Calculated properties

DFT-PBEsol predicts that Zn4HgO5 in I4/m has a mean density of states in a window of roughly ±0.2 eV centred on EF of 0.099 states/eV per atom.
r²SCAN+D3(BJ) gives Zn5TeSe4 in Immm, orthorhombic an enthalpy of formation of -0.47 eV/atom.
TM gives Ta2ZnC in R-3m, rhombohedral an enthalpy of formation of -0.42 eV/atom.
DFT-PBEsol gives FeN4 in P-1, triclinic (-1% (001) biaxial strain) an atomic volume of 7.1 Å³/atom.
DFT-PBEsol predicts that Cs2TlInO4 in P2/m has a mean high-frequency relative permittivity of 5.177 and a zero-frequency electronic refractive index (directional average) of 2.275.
hybrid DFT (HSE06) gives MoAl in P4/nmm, tetragonal a mean density of states in a window of roughly ±0.2 eV centred on EF of 0.357 states/eV per atom and a ⟨vF⟩ of 5.927 10⁵ m/s.
hybrid DFT (HSE06) predicts that KLi2Sb in R3m, rhombohedral has a calculated VBM–CBM gap of 0.95 eV.
r²SCAN+D3(BJ) gives ZrVBr6 in P-31m (at 3 GPa) an atomic volume of 26.3 Å³/atom.
r²SCANh gives Ga2Al2P3Sb in P3m1, trigonal a calculated smallest direct gap of 0.640 eV.
r²SCAN0+SOC predicts that AsF3 in Pna21 (at 1.5 GPa) has a calculated smallest direct gap of 7.821 eV.
DFT-PBEsol predicts that GaAl3As4 in P3m1 (remark: without LO-TO splitting) has a maximum zone-center phonon frequency (no LO-TO splitting) of 374 cm^-1.
LC-ωPBE predicts that Ba2LaFeO6 in Fm-3m, cubic (in the unit cell of Ba2ScFeO6) (remark: without LO-TO splitting) has a maximum zone-center phonon frequency (no LO-TO splitting) of 941 cm^-1.
mBEEF gives Mg2SbAsO6 in Cmcm, orthorhombic an average electron effective mass of 0.88 m_e.
SG4 predicts that Ti2TaW5 in C2/m, monoclinic has an atomic volume of 15.9 Å³/atom.
DFT (LDA) gives NaRbAu2 in P4/mmm, tetragonal a mean density of states in a window of roughly ±0.2 eV centred on EF of 0.136 states/eV per atom.
DFT-PBEsol predicts that AgIn2 in P63/mmc, hexagonal has an enthalpy of formation of 0.01 eV/atom.
DFT (r2SCAN) gives Pd2Ga2Ge in P-3m1, trigonal a ρλ figure of merit for c-axis transport of 27.26 10⁻¹⁶ Ω m².
PET-OMAD-S (machine-learned potential) gives In4N2AsSb in Pmm2, orthorhombic an atomic volume of 22.4 Å³/atom.
DFT-PBEsol gives Ag3SeO4F in P-43m, cubic an enthalpy of formation of -0.51 eV/atom.
HISS gives Ba2Sn3O8 in C2/m (-0.75% biaxial strain in the (001) plane) a frequency of the lowest Γ-point optical mode (negative values denote imaginary frequencies) of 98.43 cm^-1.
PET-OMAD-S (machine-learned potential) predicts that Sc2InN3 in P2/m, monoclinic has an enthalpy of formation of -1.30 eV/atom.
PET-OMat-S (machine-learned potential) gives Ba3Sb2 in P-3m1, trigonal an atomic volume of 45.6 Å³/atom.
DFT-PBEsol gives Ca2Mg2PAsI2 in P2/m, monoclinic (remark: doubtful) a mean high-frequency relative permittivity of 7.188 and a zero-frequency electronic refractive index (directional average) of 2.681.
DFT (LDA) gives delta-WN in P-6m2 (+2% biaxial strain in the (10-10) plane, other dimensions held) a mean density of states in a window of roughly ±0.2 eV centred on EF of 0.512 states/eV per atom, a ⟨vF⟩ of 7.131 10⁵ m/s, a strain energy of 24.54 meV per atom and an average in-plane stress (tensile positive) of 19.07 GPa.